crystal, symmetry, method, remark, v_L (polycrystal) [km/s], polycrystalline transverse sound velocity [km/s], Θ_D (elastic) [K]
Ti3NbRu, R3m, hybrid DFT (HSE06), -, 6.269, 3.415, 449.5
Au₂GeMgSr, No. 44, DFT (PBEsol), -, 3.366, 1.604, 192.7
Ba₄O₃, No. 215, MACE-MPA-0 (machine-learned potential), -, 2.857, 1.463, 152.4
ZrZn6, Fm-3m, MACE-MPA-0 (machine-learned potential), -, 4.410, 2.288, 287.9
KRbLaYTeS3, Pm, hybrid DFT (HSE06), -, 4.053, 2.328, 245.1
AgCu₂Zn, No. 6, DFT (r2SCAN), -, 4.434, 2.050, 288.8
As₂BeGe₂MgP₂, No. 5, DFT (PBEsol), -, 5.589, 3.130, 377.6
Cu6Si2N, Fm-3m, PET-OMAD-S (machine-learned potential), -, 5.254, 2.255, 335.4
MgZnGeSe3S, P1, DFT (PBEsol), -, 3.888, 2.185, 252.5
AlCoPtZr, No. 216, PET-OMat-S (machine-learned potential), not the ground state, 4.640, 2.075, 277.6
Rh₂TaW₃, No. 65, DFT (PBEsol), -, 4.754, 1.966, 267.1
AlMo₂W, No. 225, EAM (force field), -, 5.375, 2.796, 366.9
Ba₂PPd₃, No. 25, DFT (PBEsol), -, 3.642, 1.720, 198.8
CdO₂SSeZn₃, No. 1, DFT (PBEsol), -, 4.840, 2.230, 292.6
AlGaSb₂, No. 160, DFT (PBEsol), -, 4.362, 2.477, 267.0
Mo₂N₃TiZr₆, No. 12, DFT (PBEsol), -, 5.900, 2.993, 393.8
C₄Nb₃Ta, No. 221, SevenNet-0 (machine-learned potential), -, 7.232, 3.830, 566.6
K₄PdPtS₄, No. 8, hybrid DFT (HSE06), -, 3.829, 1.978, 225.2
BaSrLaRuO6, R3, PBE0, not the ground state, 5.587, 2.747, 371.4
BeCd₃Se₂Te₂, No. 5, DFT (PBEsol), -, 3.663, 1.844, 203.8
Hf2Zn2Sn, Cmmm, DFT (PBEsol), -, 4.326, 2.439, 308.3
TiRuRhIn, F-43m, PET-MAD-S 1.6 (machine-learned potential), -, 5.628, 2.993, 400.6
FeGa2, Pmmm, DFT (PBEsol), -, 5.381, 3.017, 407.4
B20 RhSi, No. 198, PET-OMAD-S (machine-learned potential), -, 6.287, 3.103, 444.3